Computed values

HSE06 predicts that interstitial Ni in wurtzite GaN (P63mc) (charge +1, spin 1/2, about Cs symmetry, nucleus: N with 1 Ni at 1.92 Å and 4 Ga at 1.93 to 2.10 Å, 1.92 Å from the atom with the most spin) has a ¹⁴N principal hyperfine coupling constant (smallest in magnitude) of -0.64 MHz, a ¹⁴N principal hyperfine coupling constant (middle by magnitude) of 0.82 MHz, a largest-magnitude principal component of the nitrogen-14 hyperfine interaction of 9.99 MHz and a core-polarization correction to the ¹⁴N Fermi-contact hyperfine coupling of -3.38 MHz.
r2SCAN+rVV10 predicts that the removal of one surface atom as H2O(g) on rearranged form of amorphous InGaZnO4 with OH, after adsorbing 1.7 HCl per nm² (1.16 nm² cell) (remark: not checked against measurements; a rebuilt layer, which a real surface needn't reach; an upper bound; one patch of a glass that a learned potential made) has an E_rem, lowest value among the sites found, any ligands sourced from the surface of 1.09 eV.
ωB97M-V//ωB97X-D3(BJ) gives gaseous Mg(SiH3)Cl (name: chloro(silyl)magnesium) a Mg 3s contribution to the orbital occupied by the extra electron at the optimized anion geometry of 50 %, a Si 3p contribution to the orbital occupied by the extra electron at the optimized anion geometry of 11 %, a Si 3s contribution to the orbital occupied by the extra electron at the optimized anion geometry of 7 %, a weight of the relaxed anion's excess-electron orbital outside the span of the occupied free-atom shells of 25 % and a r.m.s. radius of the attached electron's orbital in the geometry-optimised anion of 2.6 angstrom.
ωB97M-V/C-PCM//B3LYP-D4 predicts that the aqueous reaction H2O + Si(OH)(GeH3)3 → Si(OH)2(GeH3)2 + GeH4 (undissociated molecules at 1 mol/L in pure water, no explicit solvent) (remark: checked against only a few measurements) has a Gibbs free energy of reaction at 25 °C of -90.4 kJ/mol.
harmonic transition-state theory on RPBE//rev-vdW-DF2 gives dissociation of adsorbed CH₃CHCH₂ into CH₃CHCH* and H* on Si-terminated t-MoSi₂(112) (tetragonal) (remark: the surface itself rearranges) a log10 k_fwd (s⁻¹) at 200 °C of 0.2, a log10 k_fwd (s⁻¹) at 300 °C of 2.4, a log10 k_fwd (s⁻¹) at 400 °C of 4.0, a log10 of the reverse rate coefficient in s⁻¹ per surface site at 300 °C, for unit coverages of the reacting species of -1.9 and a log10 of the reaction probability per gas-surface collision at 300 °C of -11.6.
ωB97M-V/SMD//B3LYP-D4 gives the first intermediate in the aqueous cleavage of the Si-O bond of SiF3-OAs(OH)2 (a cluster model of arsenic-doped oxide) by acid hydrolysis with H3O⁺ (3 further explicit waters, etchant at 1 mol/L, associative path; at this point: adduct) a Wiberg bond order (WBO) of the silicon–oxygen bond to the leaving group of 0.72, an IAO-derived charge of the silicon center of 2.03 e and an IAO partial charge of the leaving oxygen atom of -0.96 e.
transition-state theory on r2SCAN+rVV10 gives one HF molecule in hydrogenated a-SiCN containing 21 atom % H (Si₄₆N₃₂C₂₆H₂₈ supercell) (diffusion bottleneck in a single cell, its center 1.75 Å from the closest atom of the guest-free glass, closest contact d(F–H) = 1.82 Å) (remark: not checked against measurements; the glass is a bond-switching model; for the intact gas, which may also react with the glass; the gas reacts beyond the saddle; one of the path's saddles is unconfirmed, so the barrier may be too low; uncertain by an order of magnitude or more; a real film may be far more permeable) a decimal logarithm of the permeability P (mol m⁻¹ s⁻¹ Pa⁻¹) of that simulation cell in the dilute-gas limit at 200 °C of -18.6 and a decimal logarithm of the permeability P (mol m⁻¹ s⁻¹ Pa⁻¹) of that simulation cell in the dilute-gas limit at 400 °C of -17.4.
r2SCAN+rVV10 predicts that butanethiol adsorbed on 1 ML H(fcc)/Ru(0001) (lateral cell area: 1.01 nm²) has a Δμ per cell on adsorption (positive for positive end outward) of 0.29 e Å, a work function change upon adsorption of -0.51 eV, a ZPE correction to the adsorption energy of 0.01 eV and a harmonic ΔS of adsorption at 250 °C and 1 bar of -167 J/(mol K).
r2SCAN predicts that an O atom (bonded to 2 In and 2 Zn; 3.24 Å from the defect) at an O vacancy holding one H (charge +1; as H on metal; the missing O was bonded to 1 In, 2 Ga and 1 Zn; nearest metals Ga at 1.8 Å, Zn at 2.0 Å, Ga at 2.3 Å, In at 2.6 Å and In at 3.3 Å) in a-InGaZnO (In:Ga:Zn = 2:1:3) (remark: such values missed their lab check; a learned potential made the glass) has an oxygen-17 quadrupolar coupling C_Q of -1.83 MHz and an EFG asymmetry parameter η of 0.30.
B2GP-PLYP-D3(BJ)//ωB97X-D3(BJ) gives the gas-phase dissociative ionization e⁻ + Mo(NtBu)2Me → Mo(NtBu)Me + NtBu⁺ (rearranged) + 2 e⁻ (remark: not checked against measurements; the double hybrid and the other functionals disagree) a reaction threshold energy from thermochemistry at 0 K of 11.35 eV.
PBEsol + Landauer transport predicts that chlorine replacing aluminum at a Σ5 (210)[001] symmetrical tilt boundary in CsCl-structured NiAl (1.36 at/nm² of solute) (remark: the same calculation in r2SCAN missed its lab check on pure metals' clean boundaries; may not be converged) has a Δγ_GB (specific resistance change from the clean GB) of 0.091 fΩ m², an areal resistance of 0.874 fΩ m², an electron reflection coefficient R (mean) of 47.2 % and an area-normalized Landauer conductance of 0.5400 ×10¹⁵ S/m².
r2SCAN ΔSCF on r2SCAN+rVV10 geometries gives a C atom (in CH3; bonded to 3 H, and to 3 Mo of the surface) of the adsorbed product of the step Pt(MeCp)Me3 → Pt(MeCp)Me2* + Me* on bare Mo(110) (coverage 0.89 per nm²) (remark: not checked against measurements; the product may have lower forms) a core-level C 1s binding-energy shift (relative to C bonded to 3 H and C in gaseous Pt(MeCp)Me3, after adding the adsorbate-free surface's work function) of -2.06 eV, an initial-state part of the C 1s shift (relative to C bonded to 3 H and C in gaseous Pt(MeCp)Me3, after adding the adsorbate-free surface's work function) of 1.31 eV and a final-state (screening) part of the C 1s shift (relative to C bonded to 3 H and C in gaseous Pt(MeCp)Me3, after adding the adsorbate-free surface's work function) of -3.37 eV.